r2SCAN meta-GGA run on rhombohedral Ba₃Ta₂O₈(112̄3) surface (space group R3̄m) finished: surface energy = 0.6 J/m²
r²SCAN+rVV10 run on N-niobium(V) oxide finished: density = 4.49 g/cm³, energy above competing phases = 26 meV/atom, cohesive energy = 6.88 eV/atom [expt.: Nb2O5 (phase not stated): density = 4.47 g/cm³ (theoretical (fully dense)), cohesive energy = 6.79 eV per atom]
r2SCAN meta-GGA run on monoclinic cadmium thiogermanate (Cd₄GeS₆) (space group Cc) finished: net moment = 0.0 μB per atom
r2SCAN meta-GGA run on tetragonal Zn₄O₃S (space group I4̄2m) finished: density = 5.29 g/cm³, energy above competing phases = 68 meV/atom, cohesive energy = 3.58 eV/atom
r2SCAN meta-GGA run on tetragonal Pt₂In(116) surface (space group I4₁/amd) finished: work function = 4.8 eV
the bands' velocities (r²SCAN, with PBEsol's spin-orbit correction) run on V₂SnC MAX phase finished: plasma energy in r2SCAN, with any correction for spin-orbit coupling = 4.73 eV
HSE06 hybrid DFT run on vacancy-ordered double perovskite cesium hexachlorotitanate finished: theoretical least direct gap = 3.59 eV
r²SCAN+rVV10 run on trigonal CsSn₆Te₈ (space group P3̄) finished: bulk modulus = 30 GPa